formula, symmetry, system, theory, remark, substitution energy [eV]
CaF2, Pnma, "Pb substituting for Ca, 1 in 8", DFT (r2SCAN), -, 5.18
TaPt₂Se₆, "P-3m1, No. 164", "Bi-on-Ta substitution (Bi(Ta)), sublattice concentration 1/4", r²SCAN+D3(BJ), -, 1.79
wurtzite-stannite MgCu₂SiS₄, -, "Pd-on-Si substitution (Pd(Si)), sublattice concentration 1/4", r²SCAN+rVV10, -, 2.97
Sn5Ge7, P3, "Bi substituting for Sn (next to 1 Ge and 3 Sn), 1 in 15", DFT (r2SCAN), -, 0.64
Zr₃TiSeTe₇, "P3m1, No. 156", "P-on-Te substitution (P(Te)) (site 6 of 7), sublattice concentration 1/21", MACE-MPA-0 (machine-learned potential), doubtful: it includes the strain energy of another functional's geometry, 0.68
Ga2Te5, I4/m, "Pt substituting for Te (4-fold site), 1 in 20", hybrid DFT (HSE06), -, -0.79
Pb₂AsI, "R3m, No. 160", "Sn-on-As substitution (Sn(As)), sublattice concentration 1/7", DFT (r2SCAN), -, 0.95
NbW₃Se₆Te₂, "Pm, No. 6", "Mo-on-W substitution (Mo(W)) (site 1 of 3), sublattice concentration 1/6", r²SCAN+rVV10+SOC, doubtful: it includes the strain energy of another functional's geometry, -0.58
Nb2MoCN2, P3m1, "Pb substituting for Nb (next to 3 C and 3 N), 1 in 8", SevenNet-l3i5 (machine-learned potential), -, 4.57
Al₆P₂As₃Sb, "P3m1, No. 156", "Se-on-As substitution (Se(As)) (site 3 of 3), sublattice concentration 1/12", DFT-PBEsol, -, 0.32
silicon (Si), "P2₁/m, No. 11", "substitutional C (C(Si)) (site 6 of 9), sublattice concentration 1/36", DFT-PBEsol, -, 1.57
Ti4O5, I4/m, "In substituting for Ti, 1 in 16", DFT (r2SCAN), -, 4.84
3R β-CuCNS, R3m, "Se substituting for N, 1 in 13", DFT (r2SCAN), -, 3.10
Fr₃K₂AgSb₂, "R-3m, No. 166", "Te-on-Sb substitution (Te(Sb)), sublattice concentration 1/8", PET-MAD-S 1.6 (machine-learned potential), -, -0.84
magnesium metagermanate ilmenite, -, "In-on-Mg substitution (In(Mg)), sublattice concentration 1/8", rSCAN, doubtful: it includes the strain energy of another functional's geometry, 5.64
WAl₁₂, "Im-3, No. 204", "Pb-on-Al substitution (Pb(Al)), sublattice concentration 1/24", AM05, doubtful: it includes the strain energy of another functional's geometry, 1.27
cubic Laves phase TaCo₂, -, "Cr-on-Ta substitution (Cr(Ta)), sublattice concentration 1/8", DFT-PBEsol, -, 1.09
anatase titanium dioxide, "I4₁/amd, No. 141", "P-on-Ti substitution (P(Ti)), sublattice concentration 1/10", r²SCAN+rVV10, -, 5.23
B1 zinc oxide, -, "Nb-on-Zn substitution (Nb(Zn)), sublattice concentration 1/16", PET-OMat-S (machine-learned potential), -, 1.04
Cd₄Zn₂STe₅, "P1, No. 1", "Al-on-Zn substitution (Al(Zn)) (site 1 of 2), sublattice concentration 1/6", DFT-PBEsol, -, 0.83
Ca₂VIr₃, "P6₃/mmc, No. 194", "Mo-on-vanadium substitution (Mo(V)), sublattice concentration 1/6", PET-OMat-S (machine-learned potential), -, 0.49
Y2Ni12P7, P-6, "Cl substituting for P (3-fold site), 1 in 14", DFT-PBEsol, -, 1.47
MgTl₂MnF₆, "Fm-3m, No. 225", "Cl-on-F substitution (Cl(F)), sublattice concentration 1/18", r²SCAN+rVV10, -, 2.63
RbAuZnS2, C2/m, "Se substituting for S, 1 in 12", MACE-MPA-0+D3(BJ) (machine-learned potential), -, 0.27